At the r²SCAN level, Ag2As2O7 [C2/m] shows a band gap pressure coefficient of -6.9 meV/GPa, a computed volumetric deformation potential of the energy gap of 0.44 eV, a computed change in the smallest direct energy gap per unit volumetric strain of -0.06 eV, a volume dependence of the magnetic moment, ∂ln m/∂ln V of 0.07 and a bulk modulus B of 63.6 GPa. At the r²SCAN+rVV10 level, triclinic C32H30Mn2N2O10 [P-1, No. 2] shows an electron occupation of the 2p subshell per nitrogen atom of 3.3, a DOS-weighted average of E − E_VBM over occupied N 2p states of -5.25 eV, an electron occupation of the 1s subshell per hydrogen atom of 0.6, a DOS-weighted average of E − E_VBM over occupied H 1s states of -6.96 eV, an electron occupation of the 3d subshell per manganese atom of 5.2 and a DOS-weighted average of E − E_VBM over occupied Mn 3d states of -1.78 eV. According to r²SCAN, orthorhombic BaMg2Ir [Cmcm, No. 63] has a V/N of 26 Å3/atom. At the r²SCAN level, AgZnPS4 [I-4] shows a distance between the nearest phosphorus and sulfur atoms of 2.06 angstrom, a distance between the nearest zinc and sulfur atoms of 2.34 angstrom and a distance between the nearest silver and sulfur atoms of 2.53 angstrom. At the r²SCAN level, tetragonal Y2Pt4InGe3 [P-4m2, No. 115] shows an absorption cross section per unit volume of a small sphere in water from 400 to 700 nm of 20 μm²/μm³ and an absorption cross section per unit volume of a small sphere in water from 700 to 1350 nm of 7.6 μm²/μm³. At the r²SCAN+U shifted to the HSE06 gap level, triclinic Rb4CoSi2O7 [P-1, No. 2] shows a refractive index (589 nm, 10° from c) of 1.59, a n (λ = 589 nm, E at 13° to a) of 1.60 and a 589 nm refractive index along an indicatrix axis inclined at 49° to b of 1.64. According to HSE, cubic Cs2NaInH6 [Fm-3m, No. 225] has a computed smallest direct band-gap energy Eg,dir of 2.63 eV and a computed band gap including spin-orbit coupling of 2.21 eV. At the r²SCAN + SOC level, tetragonal ZnBeS2 [I-42d, No. 122] shows a SO split-off energy of 0.074 eV, a hole-band spin splitting of 1 meV, a spin-splitting parameter α of the valence band of 0.08 eV Å and a conduction-band spin splitting of 0.00 meV. At the HSE level, C4H9O3ReS [P212121] shows a computed band-gap energy of 3.5 eV. At the r²SCAN level, tetragonal CaNiPdSi2 [I-4m2, No. 119] (remark: metallic, and in good metals electrons carry most of the heat) shows a K/μ of 2.14, a longitudinal wave speed cL of 5.91 km/s, a vt of 3.17 km/s, a Debye sound velocity vD of 3.54 km/s, a θD of 416 K and a minimum lattice thermal conductivity of 1.1 W m⁻¹ K⁻¹. According to r²SCAN, SrInAl [C2/m] has an imaginary part of the interband dielectric function at 3 eV of 17 and an imaginary part of the interband dielectric function at 5 eV of 3.7. According to r²SCAN, monoclinic Ca8Zn2Ga [C2/m, No. 12] has a distance between the nearest calcium and zinc atoms of 3.02 angstrom and a distance between the nearest calcium and gallium atoms of 3.18 angstrom. According to r²SCAN+rVV10, AsO2 [P21/m] has a formation enthalpy of -1.2 eV atom⁻¹. Experiment gives As2O4 (phase not stated) a formation enthalpy of -734.8 kJ/mol (298 K). According to r²SCAN, Cu2PdSn [Pmmn] has a modulus of the palladium nuclear quadrupole coupling e²Qq/h of 51.3 MHz, a highest zero-field quadrupole resonance frequency of the Pd nuclei of 15.1 MHz, a Sn-site Vzz of 3.72 ×10²¹ V/m² and a Sn quadrupolar asymmetry parameter ηQ of 0.57. At the r²SCAN level, orthorhombic GdThAu2 [Pmn21, No. 31] shows a modulus of the thorium nuclear quadrupole coupling e²Qq/h of 1557 MHz and a highest zero-field quadrupole resonance frequency of the Th nuclei of 466 MHz. At the r²SCAN level, orthorhombic La3Au4Si4 [Immm, No. 71] shows a bulk resistivity times mean free path along the axis where the product is largest of 70.3 ×10⁻¹⁶ Ω m². According to r²SCAN+rVV10, orthorhombic YMgInSe3 [Cmcm, No. 63] has an In-site Vzz of 2.17 ×10²¹ V/m², an In quadrupolar asymmetry parameter ηQ of 0.02, a modulus of the indium nuclear quadrupole coupling e²Qq/h of 40.5 MHz and a highest zero-field quadrupole resonance frequency of the In nuclei of 6.74 MHz. At the r²SCAN level, Sn3B3O7F [Pna21] shows a hole effective mass along the b axis of 2.1 mₑ, an effective mass of holes in the c direction of 2.3 mₑ and an a-axis hole effective mass of 4.2 mₑ. At the r²SCAN level, monoclinic Y2Ta4Al3N3 [C2/c, No. 15] shows an Y-site Vzz of 3.06 ×10²¹ V/m² and an Y quadrupolar asymmetry parameter ηQ of 0.46. At the r²SCAN+rVV10 shifted to the HSE06 gap level, monoclinic Cs2NaBP2 [C2/m, No. 12] shows a refractive index at 589 nm for light polarized along b of 2.14, a refractive index (589 nm, 47° from c) of 2.62 and a n (λ = 589 nm, E at 19° to a) of 2.68. At the r²SCAN level, rhombohedral Sr3LaRh8 [R3m, No. 160] shows an elastic modulus c11 of 182 GPa, an elastic modulus c12 of 95.8 GPa, an elastic modulus c13 of 94.0 GPa, an elastic modulus c33 of 191 GPa, an elastic modulus c44 of 38.7 GPa and an elastic modulus c14 of -5.5 GPa. At the r²SCAN+rVV10 level, monoclinic Ba2InGa2Sb4 [C2/m, No. 12] shows a formation enthalpy of -0.6 eV atom⁻¹. At the r²SCAN+rVV10 level, monoclinic La4CoCl5 [C2/m, No. 12] shows a Co-site Vzz of 24.9 ×10²¹ V/m², a Co quadrupolar asymmetry parameter ηQ of 0.06, a modulus of the cobalt nuclear quadrupole coupling e²Qq/h of 253 MHz and a highest zero-field quadrupole resonance frequency of the Co nuclei of 54.2 MHz. According to r²SCAN, orthorhombic Ta4W3Rh [Pmmm, No. 47] (remark: metallic, and in good metals electrons carry most of the heat) has a K/μ of 2.52, a longitudinal wave speed cL of 4.78 km/s, a vt of 2.44 km/s, a Debye sound velocity vD of 2.73 km/s, a θD of 319 K and a minimum lattice thermal conductivity of 0.83 W m⁻¹ K⁻¹. At the r²SCAN+rVV10 shifted to the HSE06 gap level, PdPtS4 [C2/m] shows a n (λ = 589 nm, E at 25° to a) of 3.64, a refractive index (589 nm, 15° from c) of 5.26 and a refractive index at 589 nm for light polarized along b of 5.67. At the r²SCAN level, triclinic LiUVO6 [P-1, No. 2] shows a mean atoms-in-molecules (AIM) charge on Li of 0.92 e, a mean atoms-in-molecules (AIM) charge on U of 3.09 e, a mean atoms-in-molecules (AIM) charge on V of 2.28 e and a mean atoms-in-molecules (AIM) charge on O of -1.05 e. At the r²SCAN+rVV10 level, monoclinic C4H16N2O8S2Zn [C2/m, No. 12] shows a modulus of rigidity of 6.5 GPa, a Young's modulus of 17.6 GPa, a Poisson's ratio (μ) of 0.36, a mass density of 1.93 g/cm³, a bulk modulus B of 19.8 GPa and a Ranganathan–Ostoja-Starzewski anisotropy index of 6.4. At the r²SCAN+U+rVV10 shifted to the HSE06 gap level, monoclinic KCdMnCl6 [C2/c, No. 15] shows a refractive index n (λ → ∞) of 1.81, a high-frequency dielectric constant of 3.27, a real refractive index (589 nm) of 1.85, a long-wavelength birefringence of 0.195, a Δn at 589 nm of 0.473 and an energy at which direct absorption first reaches 1 per micrometre of 1.98 eV. According to r²SCAN+rVV10, triclinic CoSc6Br10 [P-1, No. 2] has a band gap pressure coefficient of -18.3 meV/GPa, a computed volumetric deformation potential of the energy gap of 0.52 eV, a computed change in the smallest direct energy gap per unit volumetric strain of 0.40 eV, a volume dependence of the magnetic moment, ∂ln m/∂ln V of 0.42 and a bulk modulus B of 28.4 GPa. At the r²SCAN level, tetragonal Tc2Al [I4/mmm, No. 139] shows an imaginary part of the interband dielectric function at 3 eV of 35 and an imaginary part of the interband dielectric function at 5 eV of 11. At the r²SCAN level, tetragonal Li2MgZnAs2 [P-4m2, No. 115] shows a V/N of 18 Å3/atom. At the r²SCAN level, BaPd3As [P4/nmm] shows a spectral reflectance R(λ) at 450 nm of 37 %, a spectral reflectance R(λ) at 550 nm of 49 %, a spectral reflectance R(λ) at 633 nm of 50 % and a spectral reflectance R(λ) at 650 nm of 50 %.